Calculations on hafnium ditelluride (space group P63mc, no. 186) with PBE+D3(BJ) yield a formation energy of -0.80 eV/atom.
Calculations on SnGeSe4 (space group P2/m) with rev-vdW-DF2 yield a formation energy of -0.22 eV/atom.
Calculations on MoTiN (space group P3m1, no. 156) with PET-OMat-S (machine-learned potential) yield a formation energy of -0.90 eV/atom.
With GGA-PBEsol, we obtain for chromium niobate (space group I-4m2, no. 119) a formation energy of -2.38 eV/atom.
With DFT-LDA, we obtain for Al2ScYN4 (space group Pmm2, no. 25) a formation energy of -1.95 eV/atom.
With AM05, we obtain for Cs2SiCl3F3 (space group Fmm2) (remark: doubtful: it includes the strain energy of another functional's geometry) a formation energy of -2.34 eV/atom.
Calculations on Cs2CdF4 (space group I4/mmm) with PBE+D3(BJ) yield a formation energy of -2.76 eV/atom.
Calculations on CdMgCl4 (space group C2/m, no. 12) with optB86b-vdW (remark: doubtful: it includes the strain energy of another functional's geometry) yield a formation energy of -1.67 eV/atom.
With SevenNet-0 (machine-learned potential), we obtain for Ru3Ir5 (space group Amm2) a formation energy of -0.04 eV/atom.
With GGA-PBE, we obtain for Mo2MgCdO8 (space group P2, no. 3) a formation energy of -1.98 eV/atom.
With GGA-PBE, we obtain for ZrO2 (space group Pca21) a formation energy of -3.44 eV/atom. Experiment gives ZrO2 (phase not stated) a formation enthalpy of -1098 kJ/mol (298.15 K).
With GGA-PBEsol, we obtain for ZnNa6S4 (space group P63mc, no. 186) a formation energy of -1.06 eV/atom.